Compound & Symmetry & Method & Number of electrons in occupied 4p states per Ga atom & EF-referenced center of mass of the occupied Ga 4p partial DOS [eV] \\
\hline
V3Co3Ga2 & Pn-3m & r2SCAN & 2.8 & -3.67 \\